First-principles data

Compound  System  Functional  Remark  Result
bare TiN(100)  reaction Ru(tmm)(CO)3 → Ru(tmm)(CO)2* + CO* (Ru(tmm)(CO)3 = tricarbonyl(trimethylenemethane)ruthenium) at a full inhibitor layer of 1,2,4-triazole (bound by triazole → C2H2N3* + ½ H2; 5.6 per nm²), less one molecule per cell,, 1.78 nm² cell  r2SCAN+rVV10  an unconfirmed saddle; its electronic state is in doubt  Bader charge of the reacting Ti atom at the transition state 1.93 e; Bader charge of the reacting Ru atom at the transition state 0.87 e; Bader charge of the reacting C atom at the transition state 1.06 e
a-TiO2 (4.1 OH/nm²)  reaction SiMe3(NMe2) → SiMe3* + NMe2* (SiMe3(NMe2) = (dimethylamino)trimethylsilane), 1.46 nm² cell  r2SCAN+rVV10  one patch of a glass that a learned potential made  Bader charge of the reacting Ti atom at the transition state 2.33 e; Bader charge of the reacting O atom at the transition state -1.31 e; Bader charge of the reacting Si atom at the transition state 3.00 e; Bader charge of the reacting N atom at the transition state -1.29 e
single-silanol-terminated (101) surface of α-cristobalite SiO2 with a hydroxyl density of 4.9 nm⁻²  etch step (*O)3TiF + HF(g) + H2O(g) → (*O)2TiF2···*OH + H2O(g) (HF adding across the Ti-O back bond, with H2O as the proton's relay; Ti in place of the reacting Si atom), 1.63 nm² cell  r2SCAN+rVV10  charges from the smooth valence density  Bader charge of the reacting Ti atom at the transition state 2.39 e; Bader charge of the reacting F atom at the transition state -0.74 e
clean (001) surface of C54-type TiSi2  reaction HfCp(NMe2)3 → Hf(C5H5)(NMe2)2* + NMe2* (HfCp(NMe2)3 = (cyclopentadienyl)tris(dimethylamido)hafnium), 1.57 nm² cell  r2SCAN+rVV10  other bonds change too; the slab has a lower form  Bader charge of the reacting Ti atom at the transition state 1.40 e; Bader charge of the reacting Si atom at the transition state -0.82 e; Bader charge of the reacting Hf atom at the transition state 2.02 e; Bader charge of the reacting N atom at the transition state -1.20 e